| formula | space group | system | method | density of states N(E) averaged over approximately EF ± 0.2 eV [states/eV per atom] |
|---|---|---|---|---|
| ScTiIrNi | F-43m | (110) surface, thickness t = 8.8 Å | r2SCAN+rVV10 | 0.729 |